Formula  Symmetry  Case  Theory  Remark  Result
W (tungsten)  Im-3m  ordered alloy with Hf substituting for 1 of 16 W atoms, neutral W15Hf supercell, space group Pm-3m, uniaxial tension along [100], transverse stresses relaxed  r2SCAN  -  elastic strain energy per atom under a tensile strain of 15% 299.3 meV per atom; elastic strain energy per atom under a tensile strain of 17.5% 371.1 meV per atom; elastic strain energy per atom under a tensile strain of 20% 439.8 meV per atom
Ti5Si3 (pentatitanium trisilicide)  P6_3/mcm  Rh substitutional on Ti (Rh_Ti), most stable of the symmetry-inequivalent sites, chemical-potential limits from the pure elements or the onset of spontaneous vacancies, other compounds neglected  optB86b-vdW on r2SCAN geometries  not checked against measurements  heat of solution of bulk rhodium at the Ti-rich limit 0.06 eV; heat of solution of bulk rhodium at the Si-rich limit -1.18 eV
non-crystalline Ga2O3  -  Ga atom (bonded to 4 O; 3.32 Å from the defect) at an O vacancy holding one H (charge -1; as H on metal; the missing O was bonded to 3 Ga; nearest metals Ga at 1.5 Å, Ga at 1.7 Å, Ga at 2.0 Å, Ga at 3.1 Å and Ga at 3.3 Å)  r2SCAN  not checked against measurements; a learned potential made the glass; metals trap two of the electrons; without the cell's charged background, about 0.2 eV higher per unit of positive charge; with the core hole its sign may differ  Ga 1s XPS binding energy shift (initial-state approximation) referenced to the mean of all Ga sites in the defect-free film 0.07 eV; initial-state gallium 1s core-electron binding energy minus that of the same atom without the defect -0.10 eV
β-Si3N4  P63/m  O on N's site next to interstitial H, on the N site with 3 Si neighbours at a mean 1.73 Å, net spin 1 μB at charge -1 and 0 μB at charge -2, in a metastable form at charge -2  r2SCAN + one-dimensional multiphonon theory with HSE06 coupling  one charge is never the lowest (negative U); the pair isn't bound at some charges; such values missed their lab check badly, and real capture can be far faster  direct MPE electron capture cross section at 300 K (initial charge -1) 4.2e-23 cm²
AlN (aluminum nitride)  F-43m  cleavage fracture on (110) planes, separated between two adjacent mixed Al–N layers, originally 1.54 Å apart  r2SCAN  on a k-mesh that may miss the band edges  calculated energy gap Eg with the separation across the cleavage plane rigidly increased by 0.15 Å 3.82 eV; calculated energy gap Eg with the separation across the cleavage plane rigidly increased by 0.3 Å 3.71 eV; calculated energy gap Eg with the separation across the cleavage plane rigidly increased by 0.45 Å 3.62 eV; calculated energy gap Eg with the separation across the cleavage plane rigidly increased by 0.52 Å 3.58 eV; calculated energy gap Eg with the separation across the cleavage plane rigidly increased by 0.6 Å 3.54 eV; calculated energy gap Eg with the separation across the cleavage plane rigidly increased by 0.8 Å 3.44 eV
amorphous indium zinc oxide with an atomic In:Zn ratio of 1:1  -  Zn atom (bonded to 4 O; 3.82 Å from the defect) at interstitial H (charge +1; as a hydroxyl; nearest metals In at 2.4 Å, Zn at 2.4 Å, In at 2.7 Å, Zn at 2.7 Å and In at 2.7 Å)  HSE06 on r2SCAN geometries  such values missed their lab check; a learned potential made the glass  nuclear quadrupole coupling constant C_Q of ⁶⁷Zn 15.3 MHz
cubic BAs  F-43m  Bi on B's site, charge +2, atom: As with 3 B at 2.05 Å and 1 Bi at 2.51 Å, 2.5 Å from the defect  HSE06 ΔSCF on r2SCAN geometries  such values missed their lab check; one k-point can split like atoms by about 0.3 eV  As 3d core-level shift (CLS) referenced to the ideal bulk crystal 1.22 eV
Li-P co-doped wurtzite AlN with 4.17% Li and 4.17% P on the cation sites  -  unstressed, one Al44Li2P2N48 SQS, uniform polarity inversion across the flat-layer hexagonal state  r2SCAN+rVV10  this method missed its lab check; real films switch at far lower fields  homogeneous-switching coercive field from the path's steepest slope, forward 30.7 MV/cm; Ec (intrinsic, max. path slope, backward) 30.6 MV/cm
amorphous multicomponent oxide with In, Ga and Zn cations in a mole ratio of 3:2:1  -  O atom (bonded to 2 In and 1 Zn; 3.23 Å from the defect) at an O vacancy holding one H (charge -1; as H on metal; the missing O was bonded to 1 In, 1 Ga and 1 Zn; nearest metals In at 1.7 Å, Ga at 1.8 Å, Ga at 2.7 Å, Ga at 3.1 Å and In at 3.7 Å)  r2SCAN  not checked against measurements; a learned potential made the glass; metals trap two of the electrons, and in HSE06 such forms are almost never as stable as charge +1; includes a lasting rearrangement of the glass; without the cell's charged background, about 0.2 eV higher per unit of positive charge; with the core hole its sign may differ  O 1s XPS binding energy shift (initial-state approximation) referenced to the mean of all O sites in the defect-free film -0.42 eV; initial-state oxygen 1s core-electron binding energy minus that of the same atom without the defect 0.16 eV
rutile tin dioxide  -  Rh substitutional on Sn (Rh_Sn), net spin moment: 2 μB for charge +1, 1 μB for charge 0  HISS  such values missed their lab check  0 K emission peak width (FWHM) for capture of a CBM electron by the +1 charge state 0.50 eV
hexagonal lanthanum oxide  P-3m1  complex of a N substitutional on O and a Zr substitutional on La (N_O–Zr_La), q = +3, S = 1/2, 4-fold coordinated O site with a mean La–O distance of 2.39 Å, approximate C1 symmetry  DD-PBE0 on HSE06 geometries  -  total lanthanum spin population 0.03 electrons; total nitrogen spin population 0.67 electrons; total oxygen spin population 0.30 electrons; total zirconium spin population 0.00 electrons
Ti2AlC  P63/mmc  Au on C's site  optB86b-vdW on r2SCAN geometries  not checked against measurements  defect formation energy of dissolved Au, carbon chemical potential from diamond, Au from its bulk 6.12 eV